formula, system, method, remark, "E_seg^FS, interstitial solute from bulk IrAl to the TaN fracture surface (negative = bound) [eV]"
nitrogen interstitial at the coincident-site interface joining IrAl(110) to the Ta-terminated WC-type TaN(0001) face, "one solute atom per 1.14 nm², matched at 9:16 surface cells, rotated by 5.9°, TaN strained by -0.4% and -4.2%", DFT (r2SCAN), "not checked against measurements; an idealized interface, with no sites tried inside the TaN; the host has moments that may be an artifact; the conductor would break within itself first", -6.09